Calculated properties

* Al3YC (space group Cmcm, No. 63): r²SCAN ΔHf -0.19 eV atom⁻¹
* Al2TaSi (space group I4/mmm, No. 139): r²SCAN ΔHf -0.23 eV atom⁻¹
* BaSrPdO3 (space group Imm2): r²SCAN ΔHf -2.22 eV atom⁻¹
* MgInBr3 (space group R3m): r2SCAN+rVV10 ΔHf -1.26 eV atom⁻¹
* Hf2NCl2 (space group P-3m1, No. 164): r2SCAN+rVV10 ΔHf -1.88 eV atom⁻¹
* Pr2Os3Rh3B4 (space group P6/mmm): r2SCAN+rVV10 ΔHf -0.50 eV atom⁻¹
* HgRbBr3 (space group Pnma, No. 62): r2SCAN+rVV10 ΔHf -1.14 eV atom⁻¹
* BC2N (space group Amm2, No. 38): r2SCAN+rVV10 ΔHf -0.46 eV atom⁻¹
* BaSrTe2O6 (space group P1, No. 1), non-spin-polarized: r²SCAN ΔHf -2.05 eV atom⁻¹
* Cr2ZnHgO8 (space group C2/m, No. 12): r²SCAN ΔHf -1.55 eV atom⁻¹
* SiO5S (space group C2/c, No. 15): r2SCAN+rVV10 ΔHf -1.95 eV atom⁻¹
* GaHf2SbPo2 (space group P-4m2, No. 115): r²SCAN ΔHf -0.53 eV atom⁻¹
* ScMgPtGa (space group F-43m): PBE ΔHf -0.70 eV atom⁻¹
* BiSbF6 (space group Pmn2_1, No. 31): rev-vdW-DF2 ΔHf -2.44 eV atom⁻¹
* IrRh3Ca2 (space group R-3m, No. 166): r2SCAN+rVV10 ΔHf -0.44 eV atom⁻¹
* Ni11P4 (space group P1, No. 1): r²SCAN ΔHf -0.31 eV atom⁻¹
* Mn3SnH (space group Pm-3m): r²SCAN ΔHf -0.10 eV atom⁻¹
* InLiSe2 (space group R-3m, No. 166): r2SCAN+rVV10 ΔHf -0.99 eV atom⁻¹
* HfZr (space group P4/mmm): r²SCAN ΔHf 0.08 eV atom⁻¹
* Zr2BP (space group R-3m, No. 166): r²SCAN ΔHf -1.13 eV atom⁻¹
* Ga8Au (space group I4/mmm, No. 139): r²SCAN ΔHf 0.09 eV atom⁻¹
* ZnPt2Li (space group Fm-3m, No. 225): r²SCAN ΔHf -0.64 eV atom⁻¹
* Ag6SbAsS6 (space group R3, No. 146): r²SCAN ΔHf -0.19 eV atom⁻¹
* AuRbS (space group Cmcm, No. 63): HSE06 ΔHf -0.83 eV atom⁻¹